First-principles data

[r2SCAN] monoclinic Y4AlSe2S [P2/m]: PDOS(E_F) of yttrium 4d orbitals per eV per atom of Y = 0.54, PDOS(E_F) of aluminum 3p orbitals per eV per atom of Al = 0.31, PDOS(E_F) of selenium 4p orbitals per eV per atom of Se = 0.072, PDOS(E_F) of sulfur 3p orbitals per eV per atom of S = 0.050
[r2SCAN] orthorhombic MnAu2Zn3 [Cmmm]: PDOS(E_F) of manganese 3d orbitals per eV per atom of Mn = 0.45, PDOS(E_F) of gold 5d orbitals per eV per atom of Au = 0.053, PDOS(E_F) of zinc 3d orbitals per eV per atom of Zn = 0.005
[r2SCAN+rVV10] monoclinic Ta2VTe6 [C2/m]: PDOS(E_F) of tantalum 5d orbitals per eV per atom of Ta = 0.36, PDOS(E_F) of vanadium 3d orbitals per eV per atom of V = 0.21, PDOS(E_F) of tellurium 5s orbitals per eV per atom of Te = 0.005, PDOS(E_F) of tellurium 5p orbitals per eV per atom of Te = 0.15
[r2SCAN] tetragonal FeNi2Pt9 [P4/mmm]: PDOS(E_F) of iron 3d orbitals per eV per atom of Fe = 0.56, PDOS(E_F) of nickel 3d orbitals per eV per atom of Ni = 2.00, PDOS(E_F) of platinum 5d orbitals per eV per atom of Pt = 0.92
[r2SCAN] EuNiIO6 [P312]: PDOS(E_F) of europium 5d orbitals per eV per atom of Eu = 0.023, PDOS(E_F) of europium 4f orbitals per eV per atom of Eu = 1.50, PDOS(E_F) of nickel 3d orbitals per eV per atom of Ni = 0.58, PDOS(E_F) of iodine 5p orbitals per eV per atom of I = 0.006, PDOS(E_F) of oxygen 2p orbitals per eV per atom of O = 0.16
[r2SCAN] tetragonal ordered Hf0.5Ti2.5In [I4/mmm]: PDOS(E_F) of hafnium 5d orbitals per eV per atom of Hf = 0.72, PDOS(E_F) of titanium 3d orbitals per eV per atom of Ti = 0.86, PDOS(E_F) of indium 5s orbitals per eV per atom of In = 0.012, PDOS(E_F) of indium 5p orbitals per eV per atom of In = 0.21
[r2SCAN] YPdPt2 [P4/mmm]: PDOS(E_F) of yttrium 4d orbitals per eV per atom of Y = 0.29, PDOS(E_F) of palladium 4d orbitals per eV per atom of Pd = 0.58, PDOS(E_F) of platinum 5d orbitals per eV per atom of Pt = 0.58
[r2SCAN] cubic LaYGa2 [Fm-3m]: PDOS(E_F) of lanthanum 5d orbitals per eV per atom of La = 0.44, PDOS(E_F) of lanthanum 4f orbitals per eV per atom of La = 0.091, PDOS(E_F) of yttrium 4d orbitals per eV per atom of Y = 0.49, PDOS(E_F) of gallium 4s orbitals per eV per atom of Ga = 0.047, PDOS(E_F) of gallium 4p orbitals per eV per atom of Ga = 0.25
[r2SCAN] cubic Ni2B [Fm-3m]: PDOS(E_F) of nickel 3d orbitals per eV per atom of Ni = 0.46, PDOS(E_F) of boron 2p orbitals per eV per atom of B = 0.15
[r2SCAN] Sr4RhAg [C2/c]: PDOS(E_F) of strontium 4d orbitals per eV per atom of Sr = 0.54, PDOS(E_F) of rhodium 4d orbitals per eV per atom of Rh = 0.24, PDOS(E_F) of silver 4d orbitals per eV per atom of Ag = 0.020
[r2SCAN] monoclinic La2Mo2Si2C [C2/m]: PDOS(E_F) of lanthanum 5d orbitals per eV per atom of La = 0.20, PDOS(E_F) of lanthanum 4f orbitals per eV per atom of La = 0.028, PDOS(E_F) of molybdenum 4d orbitals per eV per atom of Mo = 0.43, PDOS(E_F) of silicon 3p orbitals per eV per atom of Si = 0.038, PDOS(E_F) of carbon 2p orbitals per eV per atom of C = 0.030
[r2SCAN] monoclinic La2Mg3Pt2Al [Cm]: PDOS(E_F) of lanthanum 5d orbitals per eV per atom of La = 0.84, PDOS(E_F) of lanthanum 4f orbitals per eV per atom of La = 0.090, PDOS(E_F) of platinum 5d orbitals per eV per atom of Pt = 0.13, PDOS(E_F) of aluminum 3p orbitals per eV per atom of Al = 0.51
[r2SCAN] BaOsO3 [Pm-3m]: PDOS(E_F) of barium 5d orbitals per eV per atom of Ba = 0.028, PDOS(E_F) of osmium 5d orbitals per eV per atom of Os = 0.64, PDOS(E_F) of oxygen 2p orbitals per eV per atom of O = 0.11
[r2SCAN] monoclinic Pt5Ge2 [C2/c]: PDOS(E_F) of platinum 5d orbitals per eV per atom of Pt = 0.35, PDOS(E_F) of germanium 4s orbitals per eV per atom of Ge = 0.071, PDOS(E_F) of germanium 4p orbitals per eV per atom of Ge = 0.22
[r2SCAN+rVV10] BaSrZnGa [R3m]: PDOS(E_F) of barium 5d orbitals per eV per atom of Ba = 0.61, PDOS(E_F) of strontium 4d orbitals per eV per atom of Sr = 0.33, PDOS(E_F) of zinc 3d orbitals per eV per atom of Zn = 0.011, PDOS(E_F) of gallium 4s orbitals per eV per atom of Ga = 0.020, PDOS(E_F) of gallium 4p orbitals per eV per atom of Ga = 0.62
[r2SCAN] Ni4Be3Si [R-3m]: PDOS(E_F) of nickel 3d orbitals per eV per atom of Ni = 0.70, PDOS(E_F) of silicon 3p orbitals per eV per atom of Si = 0.33
[r2SCAN] TlRhUS3 [Cmcm]: PDOS(E_F) of thallium 6s orbitals per eV per atom of Tl = 0.012, PDOS(E_F) of thallium 6p orbitals per eV per atom of Tl = 0.087, PDOS(E_F) of rhodium 4d orbitals per eV per atom of Rh = 0.70, PDOS(E_F) of uranium 6d orbitals per eV per atom of U = 0.14, PDOS(E_F) of uranium 5f orbitals per eV per atom of U = 1.39, PDOS(E_F) of sulfur 3p orbitals per eV per atom of S = 0.14
[r2SCAN+rVV10] monoclinic SrCu2Bi2 [P2_1/m]: PDOS(E_F) of strontium 4d orbitals per eV per atom of Sr = 0.20, PDOS(E_F) of copper 3d orbitals per eV per atom of Cu = 0.11, PDOS(E_F) of bismuth 6s orbitals per eV per atom of Bi = 0.027, PDOS(E_F) of bismuth 6p orbitals per eV per atom of Bi = 0.46
[r2SCAN] orthorhombic IrCuAl2 [Cmme]: PDOS(E_F) of iridium 5d orbitals per eV per atom of Ir = 0.14, PDOS(E_F) of copper 3d orbitals per eV per atom of Cu = 0.008, PDOS(E_F) of aluminum 3p orbitals per eV per atom of Al = 0.050
[r2SCAN] hexagonal YPd6Sn4 [P-6m2]: PDOS(E_F) of yttrium 4d orbitals per eV per atom of Y = 1.20, PDOS(E_F) of palladium 4d orbitals per eV per atom of Pd = 0.31, PDOS(E_F) of tin 5s orbitals per eV per atom of Sn = 0.058, PDOS(E_F) of tin 5p orbitals per eV per atom of Sn = 0.54
[r2SCAN] trigonal Sr6PdPt2 [P-31m]: PDOS(E_F) of strontium 4d orbitals per eV per atom of Sr = 0.45, PDOS(E_F) of palladium 4d orbitals per eV per atom of Pd = 0.050, PDOS(E_F) of platinum 5d orbitals per eV per atom of Pt = 0.048
[r2SCAN+rVV10] rhombohedral CaMo6Te8 [R-3]: PDOS(E_F) of calcium 3d orbitals per eV per atom of Ca = 0.11, PDOS(E_F) of molybdenum 4d orbitals per eV per atom of Mo = 0.63, PDOS(E_F) of tellurium 5s orbitals per eV per atom of Te = 0.011, PDOS(E_F) of tellurium 5p orbitals per eV per atom of Te = 0.33
[r2SCAN] Ca2Pd7InP3 [I-4m2]: PDOS(E_F) of calcium 3d orbitals per eV per atom of Ca = 0.20, PDOS(E_F) of palladium 4d orbitals per eV per atom of Pd = 0.33, PDOS(E_F) of indium 5s orbitals per eV per atom of In = 0.043, PDOS(E_F) of indium 5p orbitals per eV per atom of In = 0.37, PDOS(E_F) of phosphorus 3p orbitals per eV per atom of P = 0.49
[r2SCAN] monoclinic La2Cu2Zn [C2/c]: PDOS(E_F) of lanthanum 5d orbitals per eV per atom of La = 1.34, PDOS(E_F) of lanthanum 4f orbitals per eV per atom of La = 0.15, PDOS(E_F) of copper 3d orbitals per eV per atom of Cu = 0.097, PDOS(E_F) of zinc 3d orbitals per eV per atom of Zn = 0.013